First-principles data

MoTe₂ (molybdenum(IV) telluride), bismuth substituting for tellurium in a sheet, substituted fraction x = 1/24 | DFT (PBEsol) | work function: 4.77 eV
bcc elemental iron in Im-3m, (001) surface, film thickness 9.9 Å | DFT (PBEsol) | work function: 3.96 eV [experiment: work function 4.4 eV ((001) face, approximate value)]
beta-elemental tin in I4₁/amd, (110) surface, film thickness 8.2 Å | RPBE | work function: 4.21 eV [experiment: Sn (I41/amd): work function 4.38 eV (clean surface in vacuum)]
CrB-type calcium monosilicide in Cmcm, (001) surface, film thickness 7.7 Å | DFT-LDA | work function: 3.67 eV